[PBEsol (partly with r²SCAN force constants) + T-matrix and Boltzmann transport] zinc-blende BP (F-43m), Ta on B's site, charge +2, Ta relaxed off the site, no free-carrier scattering, 1e20 defects/cm³ (remark: the same calculation in r2SCAN missed its lab check on dopants that give free carriers; from a small supercell, whose images affect the defect strongly): relative lowering of the 300 K lattice thermal conductivity = 80 %, additional thermal resistivity at room temperature = 8.3 m K/kW
[r²SCAN+rVV10] (Gd, F) co-doped rutile TiO2 with 1 Gd replacing Ti and 1 F replacing O in 8 formula units, lowest arrangement found, stress-free, space group P1, the ideal rutile cell's axes a ≤ b (remark: not checked against measurements; from finite fields, so perhaps 2-3% low): high-frequency dielectric constant along a = 5.31, high-frequency dielectric constant along b = 5.32, optical dielectric constant along the c axis = 6.11